With PET-OMat-S (machine-learned potential), we obtain for B2 PdMn in Pm-3m, #221 (remark: not the ground state) a C11 of 116.6 GPa, a C12 of 122.0 GPa and a C44 of 76.09 GPa.
Calculations on fcc platinum hydride with MACE-MPA-0 (machine-learned potential) (remark: doubtful: the cell is unstable against strain in DFT) yield a C11 of 189.7 GPa, a C12 of 250.5 GPa and a C44 of 10.45 GPa.
With PET-OMat-S (machine-learned potential), we obtain for FePtNi in I4mm a C11 of 159.1 GPa, a C12 of 235.9 GPa, a C13 of 173.4 GPa, a C33 of 236.0 GPa and a C44 of 102.7 GPa.
With PET-MAD-S 1.6 (machine-learned potential), we obtain for TiTaPtZn in P4mm a C11 of 115.0 GPa, a C12 of 206.9 GPa, a C13 of 140.5 GPa, a C33 of 224.1 GPa and a C44 of 46.03 GPa.
Calculations on CrFeIr4Ge2 in R-3m, #166 with PET-OMat-S (machine-learned potential) yield a C11 of 245.1 GPa, a C12 of 271.2 GPa, a C13 of 150.9 GPa, a C33 of 191.5 GPa and a C44 of -35.63 GPa.
Calculations on AgNi2Sn in F-43m with MACE-MPA-0 (machine-learned potential) yield a C11 of 101.3 GPa, a C12 of 131.0 GPa and a C44 of 48.02 GPa.
Calculations on tetragonal YOCl in P4/nmm (on the lattice of PrOCl) with PET-OMat-S (machine-learned potential) yield a C11 of 93.41 GPa, a C12 of 22.40 GPa, a C13 of 23.25 GPa, a C33 of -17.56 GPa and a C44 of -4.37 GPa.
Calculations on MgPbS2 in P-4m2, #115 with MACE-MPA-0 (machine-learned potential) (remark: doubtful: the cell is unstable against strain in DFT) yield a C11 of 51.56 GPa, a C12 of 22.28 GPa, a C13 of 33.83 GPa, a C33 of 66.76 GPa and a C44 of -10.60 GPa.
Calculations on cubic titanium dihydride with rev-vdW-DF2 (remark: doubtful: the cell is unstable against strain in DFT) yield a C11 of 131.5 GPa, a C12 of 157.9 GPa and a C44 of -9.56 GPa.
With DFT (PBEsol), we obtain for TlRbH2 in P4/mmm, #123 (in the CsRbH2 lattice) a C11 of 33.27 GPa, a C12 of -3.38 GPa, a C13 of -5.21 GPa, a C33 of 40.99 GPa and a C44 of -10.83 GPa.
Calculations on cadmium sulphide in P3221, #154 with rev-vdW-DF2 (remark: doubtful: the cell is unstable against strain in DFT) yield a C11 of 15.71 GPa, a C12 of -34.73 GPa, a C13 of -16.05 GPa, a C33 of 59.79 GPa and a C44 of 21.84 GPa.
With PET-OMat-S (machine-learned potential), we obtain for MoAg in R-3m, #166 a C11 of 208.7 GPa, a C12 of 236.4 GPa, a C13 of 84.20 GPa, a C33 of 242.4 GPa and a C44 of 49.98 GPa.